First-principles data

θ-Al2O3 [#12], Al vacancy (VAl), charge +1, spin 1, on the Al site with 4 O at a mean 1.77 Å, about C1 symmetry, nucleus: O with 1 O at 1.32 Å and 1 Al at 1.90 Å, 5.46 Å from the atom with the most spin by PBEsol on HSE06 geometries (remark: the state is in doubt) => isotropic hyperfine parameter a for ¹⁷O -8.84 MHz, anisotropic ¹⁷O hyperfine coupling constant b (A∥ = a + 2b) -29.3 MHz, electric quadrupole interaction constant eQV_zz/h of O-17 -13.7 MHz, spin-up minus spin-down electron count in the atom's Voronoi cell 0.339 electrons